DFT results

[r²SCAN] GeSiO4 [Fmmm], at 12 GPa: longest O–neighbour distance in the first coordination sphere = 1.682 Å, relative volume change = -8.627 %
[PBE] RhCo [P-6m2], +2% biaxial strain in the (0001) plane, other dimensions held: net spin moment = 1.31 μB per atom
[PBE] MgSiO3 [#161], (0001)-plane biaxial strain: -1.2%: electron effective mass m* = 0.44 m0
[PET-OMAD-S (machine-learned potential)] B2 PtAl [Pm-3m], -1.5% biaxial strain in the (001) plane: E_strain = -0.810 meV per atom, mean in-plane stress σ∥ (positive = tensile) = 0.406 GPa
[HSE06@PBE] magnesite (MgCO3), (0001)-plane biaxial strain: +2%: computed direct band gap = 7.614 eV
[PBE] AgCuSn [I4/mmm], -2.4% uniaxial strain along [110]: D(E) averaged from about 0.2 eV below to about 0.2 eV above EF = 0.316 states/eV per atom, E_strain = 2.421 meV per atom, uniaxial stress (tension positive) = -1.692 GPa
[PBEsol] PbMgFeH6 [#216], external pressure of 8 GPa: unit cell dimension a = 6.665 Å, ρ_calc = 6.581 g/cc, average distance from each atom to its closest neighbor = 1.756 Å, distance from hydrogen to the closest atom in its first coordination shell = 1.585 Å, longest H–neighbour distance in the first coordination sphere = 1.585 Å, relative volume change = -9.637 %
[SCAN] AgInPCl [#187], external pressure of 2 GPa: D(E) averaged from about 0.2 eV below to about 0.2 eV above EF = 0.454 states/eV per atom, Fermi-surface average of vF = 5.679 10⁵ m/s